Calculations on MoSe$_4$Sn (C2/m) with r²SCAN+rVV10 yield a density of states within about 0.2 eV of the Fermi energy of 0.547 states/eV per atom.

Calculations on Mg2Al2CdS6 (C2/m) with RS-DDH yield a calculated minimum direct band gap of 2.883 eV.